According to DFT-r2SCAN, a substitutional Fe impurity at the Ni site ($\mathrm{Fe_{Ni}}$) (site 1 of 3) in Ni$_9$CeMg$_2$ in R-3m (1-in-36 replacement) (remark: doubtful) has a net spin moment of the cell of 12.71 μB.

At the SevenNet-0 (machine-learned potential) level, Nb$_3$Ti$_2$N$_5$ in I4/mmm shows a volume of 10.5 Å³ per atom.